Calculated properties

Compound, Space group, Functional, Bulk modulus [GPa]
NiRuGe2, No. 26, MACE-MPA-0 (machine-learned potential), 137